Computed values

orthorhombic ScAl₂N₃ (Immm)
functional: LAK
calculated lowest direct bandgap: 2.947 eV

tetragonal TiMo₂Ru₃ (P4/mmm)
functional: MS-PBEl
electronic density of states near the Fermi level (within about 0.2 eV): 0.826 states/eV per atom

Ag2UO4 (I4/mmm)
functional: r2SCAN+D3(BJ)
m_h* (harmonic average over directions): 1.157 m_e

LaAuGa6 (P4/mmm), +2% biaxial strain in the (100) plane, other dimensions held
functional: r2SCAN
electronic density of states near the Fermi level (within about 0.2 eV): 0.263 states/eV per atom
total energy per atom referenced to zero strain: 8.629 meV per atom
average in-plane normal stress (+ tensile, − compressive): 3.273 GPa

orthorhombic Mg₅Y (Cmmm), +3.6% shear strain between [001] and [100]
functional: HSE06
min. optical phonon freq. at Γ (imag. as negative): 135.0 cm-1

tetragonal V₂TaIr (P4₂/mmc)
functional: r2SCAN
electronic density of states near the Fermi level (within about 0.2 eV): 0.622 states/eV per atom

Sr3Ga2O6 (I4/mmm)
functional: HSE06
calculated energy band gap: 2.83 eV

triclinic Zn₄Si₃GeN₈ (P1), at 3 GPa
functional: PBEsol
remark: without LO-TO splitting
highest phonon wavenumber at q = 0 (without LO–TO splitting): 909 cm-1

orthorhombic RhIn₂ (Cmc2₁), -1.5% uniaxial strain along [001]
functional: HSE06
remark: without LO-TO splitting
highest phonon wavenumber at q = 0 (without LO–TO splitting): 226 cm-1

rhombohedral MgZnSeTe (R3m), -0.8% biaxial strain in the (0001) plane
functional: PBEsol
total energy per atom referenced to zero strain: 1.276 meV per atom
average in-plane normal stress (+ tensile, − compressive): -0.779 GPa

cinnabar-type mercury(II) selenide
functional: HSE06
calculated energy band gap: 1.19 eV
experiment: HgSe (F-43m): band gap = 0.0 eV (zero-gap material)

tetragonal CdSc₃Ag₂ (P4/mmm)
functional: PET-MAD-S 1.6 (machine-learned potential)
formation enthalpy: -0.30 eV per atom